Calculated properties

At the r2SCAN level, Zr₄BN₂ (C2/m, no. 12) shows a magnetic moment per atom of 0.0 Bohr magnetons per atom.